{"compound": "cubic MgF2", "space_group": "Pa-3", "method": "optB88-vdW", "energy relative to the rutile structure [meV/atom]": 41.75}